1. Ni2MnFe (P4/mmm): LDA volume 10.2 Å³ per atom